At the PBEsol ΔSCF on r²SCAN geometries level, a hydrogen–hydrogen defect pair (H$_\text{i}$–H$_\text{i}$) in m-hafnium oxide (charge 0, atom: Hf with 2 H at 2.03 to 2.09 Å and 7 O at 2.07 to 2.25 Å, 2.0 Å from the defect) (remark: such values missed their lab check, which had only other elements; the frozen core may make Hf's shifts 10 to 20% too large) shows a Hf 4f core-level shift (CLS) referenced to the ideal bulk crystal of -0.03 eV.